Computed values

hexagonal NbCoSi in No. 189 / DFT-PBEsol / formation energy -0.7 eV/atom
orthorhombic Si2GeSn in No. 42, +0.5% uniaxial strain parallel to [001] / DFT (LDA) / volume 25 Å³/atom
monoclinic Ti6Al3C2N in No. 8, (010)-plane biaxial strain: +2.4%, cell clamped out of plane / MACE-MPA-0 (machine-learned potential) (remark: without LO-TO splitting) / highest zone-center phonon frequency 612 cm-1
cubic Li6PO5I in No. 216 / HLE16 / mean electronic relative permittivity 2.601 / long-wavelength refractive index (mean over directions) 1.613 / birefringence (extraordinary less ordinary index) 0.000
MgFeF6 in R-3, +2.4% biaxial strain in the (0001) plane, other dimensions held / DFT-PBEsol (remark: without LO-TO splitting) / highest zone-center phonon frequency 616 cm-1
Heusler NbRu2Al, biaxial ε∥ = +1%, (001) plane / rev-vdW-DF2 / lowest optical phonon at the zone centre (negative if imaginary) 194.0 cm⁻¹
rhombohedral SrNiAuGa in No. 160 / BEEF-vdW (remark: without LO-TO splitting) / highest zone-center phonon frequency 187 cm-1
tetragonal MnPtO4 in No. 109 / DFT (r2SCAN) (remark: not the ground state) / density of states within about 0.4 eV of the Fermi level 0.212 states/eV per atom / spin polarisation near the Fermi level 44.91 % / largest spin moment on one atom 2.549 μB
monoclinic FeRu3Pt8 in No. 12 / DFT-PBEsol (remark: not the ground state) / formation energy 0.0 eV/atom
Mg2HfTiN4 in P2/m / mBJ / hole mass (harmonic mean over directions) 0.522 m_e
tetragonal CoGa2 in No. 123 / MACE-MPA-0 (machine-learned potential) / volume 15 Å³/atom
trigonal Nb2VC3 in No. 164 / mBEEF / formation energy -0.5 eV/atom